LDA run on ordered Ta0.8Nb0.2C in No. 166 finished: electronic density of states near the Fermi level (within about 0.4 eV) = 0.322 states/eV per atom
WC run on CoNiSi4 in No. 123, point defect Mn_Ni, 1 in 4 finished: electronic density of states near the Fermi level (within about 0.4 eV) = 0.341 states/eV per atom, near-E_F spin polarization = -5.42 %, net spin magnetisation per cell = 0.437 μB, max. atomic spin moment m_s = 0.347 μB
PBE run on SrScIr4 in No. 216, neutral point defect V_Sr, 24-atom cell finished: electronic density of states near the Fermi level (within about 0.4 eV) = 0.747 states/eV per atom
PBE run on SnMoS4, Ta substituting for Mo in a sheet, 16.7% Ta finished: electronic density of states near the Fermi level (within about 0.4 eV) = 0.363 states/eV per atom
rSCAN run on HfTiCO in R3m finished: electronic density of states near the Fermi level (within about 0.4 eV) = 0.356 states/eV per atom
r2SCAN run on MoRe3S4Te4 in No. 160, neutral point defect Mo_Te (next to 3 Re), 24-atom cell finished: electronic density of states near the Fermi level (within about 0.4 eV) = 0.258 states/eV per atom
PBEsol run on Hf2CH in R-3m finished: electronic density of states near the Fermi level (within about 0.4 eV) = 0.456 states/eV per atom
r²SCAN+D3(BJ) run on Sn2Si4C3Ge3 in No. 8 finished: electronic density of states near the Fermi level (within about 0.4 eV) = 0.137 states/eV per atom